formula  symmetry  functional  mean distance from the Au site to its 6 nearest neighbours [Å]
Au2Te2Se  C2/m  PBEsol  2.775